Computed values

r²SCAN predicts that a (10-11) film of Ti2O (about 11 Å thick, with Co for the outermost Ti) has a vacuum work function of 4.23 eV.

MS2 predicts that a thin film exposing the (0001) face of MgO (about 11 Å thick, with Ni for the outermost Mg) has a vacuum work function of 4.32 eV.

r²SCAN gives the (001) surface of pyrite-type PtBi2 [Pa-3] (10.1 Å film) a vacuum work function of 4.08 eV.

Experimentally, the (111) surface of Ta (Im-3m) has a work function of 4 eV (bcc, single crystal, (111) face, thermionic emission). PBE predicts that the (111) face of cubic Ta [#229] (9.6 Å film) has a vacuum work function of 3.86 eV.

Experiment gives In (tetragonal, I4/mmm) a work function of 4.12 eV. PBEsol predicts that the (001) face of orthorhombic In [#64] (12.6 Å film) has a vacuum work function of 4.04 eV.

PBEsol gives the (11-20) face of TiP-type HfP (5.4 Å film) a vacuum work function of 4.13 eV.

PBEsol predicts that a (001) film of MnSe (about 8 Å thick) (remark: not the ground state) has a vacuum work function of 4.36 eV.

r²SCAN predicts that the (001) surface of LiCoAs [P4/nmm] (12.1 Å film) has a vacuum work function of 2.89 eV.

PBE gives a thin film exposing the (11-20) face of Hf (about 10 Å thick, with Zr for the outermost Hf) a vacuum work function of 3.08 eV.

PBEsol predicts that the (100) surface of TaNbTe8 [P422] (6.5 Å film) has a vacuum work function of 4.63 eV.

rVV10 gives a sheet of Ge2MoSiO6 a vacuum work function of 4.18 eV.

HSE06 gives a sheet of TiSnTe2Se2 (remark: doubtful: this k-mesh is coarse for a metal) a vacuum work function of 5.46 eV.

Experimentally, Ta0.8Zr0.2C (alloy) has a work function of 4.01 eV (polycrystal, 1800 K, effective work function for A = 120 A/cm2/K2, vacuum hot-pressed, thermionic emission). PBEsol predicts that the (100) surface of ZrTa4C5 [C2/m] (4.6 Å film) has a vacuum work function of 4.51 eV.

Experiment gives MoO2 (P21/c) a work function of 5.9 eV (photoemission spectroscopy). LDA predicts that the (100) face of rutile MoO2 [#136] (9.3 Å film) (remark: doubtful) has a vacuum work function of 4.82 eV.

PBE predicts that the (110) face of orthorhombic Ge4ScTa [#22] (6.7 Å film) has a vacuum work function of 4.40 eV.

r²SCAN predicts that the (010) face of orthorhombic CoFeNi [#44] (8.8 Å film) has a vacuum work function of 4.48 eV.